Calculated properties

| Formula | Symmetry | System | Theory | Remark | Result |
|---|---|---|---|---|---|
| tetragonal IrO$_2$ | #136 | palladium impurity atoms dissolved, element-rich limits at μ$_i$ = μ$_i$(pure element) or where a vacancy formation energy reaches zero, other compounds neglected | optB86b-vdW on r2SCAN geometries | the same calculation in r2SCAN missed its lab check; this route is in doubt | equilibrium E$_a$ for Ir-vacancy-assisted diffusion from the ground-state site, Ir-rich 7.32 eV; equilibrium activation energy for diffusion by the Ir vacancy mechanism, relative to its most stable site (O-rich limit) 4.48 eV |
| IrSi | Pnma | dissolved Ru, rich limits set by the pure elements or spontaneous vacancies, ignoring other compounds | RPBE on r2SCAN geometries | the same calculation in r2SCAN missed its lab check; this route is in doubt | equilibrium E$_a$ for Ir-vacancy-assisted diffusion from the ground-state site, Ir-rich 4.21 eV; equilibrium activation energy for diffusion by the Ir vacancy mechanism, relative to its most stable site (Si-rich limit) 2.88 eV |